Computed values

## CoIr6Al (P4/mmm), on the lattice of CoCu6Al
r2SCAN results
near-Fermi-level density of states (DOS, window half-width ≈ 0.4 eV): 0.588 states/eV per atom

## WReS4 (P-3m1)
r²SCAN+rVV10 results
near-Fermi-level density of states (DOS, window half-width ≈ 0.4 eV): 0.478 states/eV per atom

## Rh6PdCu (C2/m), +1.5% biaxial strain in the (001) plane
HSE06 results
near-Fermi-level density of states (DOS, window half-width ≈ 0.4 eV): 0.893 states/eV per atom

## InSb (Cmcm), +1% biaxial strain in the (010) plane, other dimensions held
PBEsol results
near-Fermi-level density of states (DOS, window half-width ≈ 0.4 eV): 0.387 states/eV per atom
total energy per atom referenced to zero strain: 1.866 meV atom⁻¹
mean biaxial stress (tension positive): 1.099 GPa

## LaCo12B6 (R-3m)
PBEsol results
near-Fermi-level density of states (DOS, window half-width ≈ 0.4 eV): 0.869 states/eV per atom
near-EF spin polarization: -18.35 %
GH: 134.4 GPa
aggregate Young's modulus Y (VRH): 338.6 GPa
elastic constant C11: 416.4 GPa
elastic constant C12: 156.5 GPa

## WFeRu6 (P4/mmm), +1.12% shear strain between [001] and [110]
PBEsol results
remark: not the ground state
near-Fermi-level density of states (DOS, window half-width ≈ 0.4 eV): 1.124 states/eV per atom
largest atomic spin magnetic moment: 1.762 μ_B
total energy per atom referenced to zero strain: 1.130 meV atom⁻¹
shear stress: 2.417 GPa

## ordered Sc4.5Al1.5N (P-3m1), at 12 GPa
PBEsol results
remark: doubtful: the average over energy may be far from the value at the Fermi level itself, and can even change the other way
near-Fermi-level density of states (DOS, window half-width ≈ 0.4 eV): 0.675 states/eV per atom

## SnGe8C7 (P3m1)
r2SCAN results
near-Fermi-level density of states (DOS, window half-width ≈ 0.4 eV): 0.192 states/eV per atom